Crystal, Case, Functional, Remark, Result
6.25 cat% Al-doped polar orthorhombic ZrO2 (Pca21) with charge-compensating vacancies on 1.56% of the oxygen sites and dopants sequentially filling neighboring cation layers perpendicular to the c axis, "zero stress, Zr30Al2O63 supercell, single domain, axis 1 ∥ long axis, axis 3 ∥ P (fluorite reference)", GGA-PBEsol, not checked against measurements, "d33 -2.0 pm/V; d31 -3.5 pm/V; d32 -2.5 pm/V; d15 -3.8 pm/V; d24 10.6 pm/V; d33,f (clamped film, along c) -3.83 pm/V"
polar orthorhombic ZrO2 (space group Pca2_1) with 6.25% of the cations replaced by Mg and 6.25% by Mo, "zero stress, single Zr28Mg2Mo2O64 SQS, single domain, axis 1 ∥ long axis, axis 3 ∥ P (fluorite reference)", GGA-PBEsol, not checked against measurements, "d33 -2.8 pm/V; d31 -5.9 pm/V; d32 -2.9 pm/V; d15 -4.8 pm/V; d24 11.3 pm/V; d33,f (clamped film, along c) -5.23 pm/V"
"holmium-doped ZrO2 in the polar Pca2_1 phase, Ho on 12.5% of cation sites with compensating V_O on 3.12% of O sites", "zero stress, single Zr28Ho4O62 SQS, single domain, axis 1 ∥ long axis, axis 3 ∥ P (fluorite reference)", HSE, not checked against measurements; a more distorted form of the stress-free polar phase is lower, "d33 -0.9 pm/V; d31 -1.1 pm/V; d32 -2.3 pm/V; d15 -0.8 pm/V; d24 9.5 pm/V; d33,f (clamped film, along c) -2.03 pm/V"
"polar orthorhombic (Pca21) ZrO2 with Mg on 3.12% of the cation sites, compensating vacancies on 1.56% of the O sites and uncompensated vacancies on 3.12% of the O sites", "stress-free, one quasi-random Zr31MgO61 cell, single domain, axis 1 the long one and 3 along the polarization as counted from fluorite", DFT-LDA, not checked against measurements; functionals disagree widely, "d33 -4.8 pm/V; d33,f (clamped film, along c) -5.04 pm/V"
polar orthorhombic (Pca21) Hf0.5Zr0.5O2 with Se on 6.25% of the anion sites, "stress-free, one quasi-random Hf16Zr16O60Se4 cell, single domain, axis 1 the long one and 3 along the polarization as counted from fluorite", HSE, not checked against measurements, "d33 0.2 pm/V; d31 -1.7 pm/V; d32 -6.9 pm/V; d15 -6.3 pm/V; d24 9.7 pm/V; d33,f (clamped film, along c) -2.94 pm/V"
wurtzite ZnO with Co on 16.7% of the cation sites, "stress-free, one quasi-random Zn40Co8O48 cell, single domain", HSE, the same calculation in r2SCAN+rVV10 missed its lab check; an electronic state is unsure, "d33 9.7 pm/V; d31 -4.7 pm/V; d15 -9.9 pm/V; d33,f (clamped film, along c) 5.15 pm/V"
polar orthorhombic Hf0.5Zr0.5O2 (space group Pca2_1) with 6.25% of the cations replaced by Ba and 6.25% by W, "zero stress, single Hf14Zr14Ba2W2O64 SQS, single domain, axis 1 ∥ long axis, axis 3 ∥ P (fluorite reference)", DFT-LDA, "not checked against measurements; uncertain, as one strain is very soft", d33 -4.7 pm/V; d31 -3.2 pm/V; d32 -0.7 pm/V; d15 -2.3 pm/V; d24 11.5 pm/V
polar orthorhombic HfO2 (space group Pca2_1) with 12.5% of the cations replaced by Y and 6.25% by Mo, "zero stress, single Hf26Y4Mo2O64 SQS, single domain, axis 1 ∥ long axis, axis 3 ∥ P (fluorite reference)", r2SCAN+rVV10, not checked against measurements, "d33 -2.7 pm/V; d31 -5.0 pm/V; d32 -1.9 pm/V; d15 -3.9 pm/V; d24 7.4 pm/V; d33,f (clamped film, along c) -4.64 pm/V"
"La,Si-codoped polar orthorhombic (Pca2_1) HfO2 with La on 12.5% and Si on 6.25% of the cation sites and compensating vacancies on 3.12% of the O sites", "zero stress, single Hf26La4Si2O62 SQS, single domain, axis 1 ∥ long axis, axis 3 ∥ P (fluorite reference)", r²SCAN, not checked against measurements, "d33 -1.5 pm/V; d31 -3.3 pm/V; d32 0.6 pm/V; d15 9.8 pm/V; d24 34.4 pm/V; d33,f (clamped film, along c) -2.18 pm/V"
"strontium-doped Hf0.25Zr0.75O2 in the polar Pca2_1 phase, Sr on 6.25% of cation sites with compensating V_O on 3.12% of O sites", "zero stress, single Zr23Hf7Sr2O62 SQS, single domain, axis 1 ∥ long axis, axis 3 ∥ P (fluorite reference)", HSE, not checked against measurements, "d33 -1.6 pm/V; d31 -2.7 pm/V; d32 -4.0 pm/V; d15 -7.6 pm/V; d24 5.1 pm/V; d33,f (clamped film, along c) -3.57 pm/V"
polar orthorhombic HfO2 (space group Pca2_1) with 6.25% of the cations replaced by Y and 3.12% by Mo, "zero stress, single Hf29Y2MoO64 SQS, single domain, axis 1 ∥ long axis, axis 3 ∥ P (fluorite reference)", r2SCAN+rVV10, not checked against measurements, "d33 -2.2 pm/V; d31 -3.6 pm/V; d32 -2.1 pm/V; d15 -2.7 pm/V; d24 7.4 pm/V; d33,f (clamped film, along c) -3.87 pm/V"
"gadolinium-doped Hf0.75Zr0.25O2 in the polar Pca2_1 phase, Gd on 12.5% of cation sites with compensating V_O on 3.12% of O sites", "zero stress, single Hf21Zr7Gd4O62 SQS, single domain, axis 1 ∥ long axis, axis 3 ∥ P (fluorite reference)", r²SCAN, not checked against measurements, "d33 -0.9 pm/V; d31 0.1 pm/V; d32 -2.6 pm/V; d15 1.9 pm/V; d24 8.5 pm/V; d33,f (clamped film, along c) -1.77 pm/V"
Si-doped wurtzite Zn0.67Mg0.33O with Si on 4.17% of cation sites and charge-compensating vacancies on 4.17% of cation sites, "single-domain, fully relaxed Zn28Mg16Si2O48 supercell, one special quasi-random structure", GGA-PBEsol, the same calculation in r2SCAN+rVV10 missed its lab check, "d33 16.7 pm/V; d31 -7.0 pm/V; d15 -10.9 pm/V; d33,f (clamped film, along c) 9.00 pm/V"
polar orthorhombic Hf0.5Zr0.5O2 (space group Pca2_1) with 6.25% of the cations replaced by Al and 6.25% by P, "zero stress, single Hf14Zr14Al2P2O64 SQS, single domain, axis 1 ∥ long axis, axis 3 ∥ P (fluorite reference)", r²SCAN, "not checked against measurements; uncertain, as one strain is very soft; functionals disagree widely", d33 -0.4 pm/V
wurtzite GaN with Sr on 25% of the cation sites and Si on 25% of the cation sites, "stress-free, one quasi-random Ga24Sr12Si12N48 cell, single domain", GGA-PBEsol, the same calculation in r2SCAN+rVV10 missed its lab check; functionals disagree widely, "d33 3.8 pm/V; d33,f (clamped film, along c) 2.45 pm/V"
wurtzite ZnS alloyed with Cd at 16.7% of the cation sites, "single-domain, fully relaxed Zn40Cd8S48 supercell, one special quasi-random structure", r²SCAN, not checked against measurements, "d33 2.8 pm/V; d31 -1.7 pm/V; d15 -4.8 pm/V; d33,f (clamped film, along c) 1.64 pm/V"
polar orthorhombic HfO2 (space group Pca2_1) with 6.25% of the cations replaced by Y and 6.25% by V, "zero stress, single Hf28Y2V2O64 SQS, single domain, axis 1 ∥ long axis, axis 3 ∥ P (fluorite reference)", r2SCAN+rVV10, not checked against measurements; functionals disagree widely, "d33 0.9 pm/V; d33,f (clamped film, along c) -3.36 pm/V"
Ce-doped wurtzite ZnO with Ce on 4.17% of cation sites and charge-compensating vacancies on 4.17% of cation sites, "single-domain, fully relaxed Zn44Ce2O48 supercell, one special quasi-random structure", r²SCAN, the same calculation in r2SCAN+rVV10 missed its lab check, "d33 10.7 pm/V; d31 -5.7 pm/V; d15 -14.2 pm/V; d33,f (clamped film, along c) 5.11 pm/V"